Formula  Case  Functional  Remark  ΔZPE‡ [eV]
a-SiO<sub>2</sub> slab with a surface OH concentration of 4.1 per nm²  reaction O-H* + O-Zr(OH)3* → (O)2Zr(OH)2* + H2O (condensation; following O-H* + ZrCl4 → O-ZrCl3* + HCl and then O-ZrCl3* + H2O → O-ZrCl2(OH)* + HCl and then O-ZrCl2(OH)* + H2O → O-ZrCl(OH)2* + HCl and then O-ZrCl(OH)2* + H2O → O-Zr(OH)3* + HCl; the grafted Zr is bonded to one O and one OH of the surface), 1.45 nm² supercell  r²SCAN+rVV10  one patch of a glass that a learned potential made  -0.08